Simulation summary

K3ZrTa2O9 (P-3m1)
functional: HISS
near-Fermi-level density of states (DOS, window half-width ≈ 0.4 eV): 0.340 states/eV per atom

TiPt4Se5Te5 (P3m1)
functional: HSE06+D3(BJ)
near-Fermi-level density of states (DOS, window half-width ≈ 0.4 eV): 0.291 states/eV per atom
spin polarisation near the Fermi level: 10.64 %
highest spin moment of any atom: 0.116 Bohr magnetons

La6RhCo (R-3)
functional: GGA-PBEsol
near-Fermi-level density of states (DOS, window half-width ≈ 0.4 eV): 1.194 states/eV per atom

ordered Hf0.875Ti0.125C (P4/mmm, No. 123), neutral interstitial O, 32-atom cell
functional: AM05
remark: doubtful: the average over energy may be far from the value at the Fermi level itself, and can even change the other way
near-Fermi-level density of states (DOS, window half-width ≈ 0.4 eV): 0.141 states/eV per atom